Computed values

ordered HfMo₀.₅W₀.₅O₅ [Cm, no. 8] by LAK (remark: doubtful: it includes the strain energy of another functional's geometry) → energy of mixing ΔE_mix (reference states: HfMoO₅ and HfWO₅, both in space group Pm) 1.345 meV per atom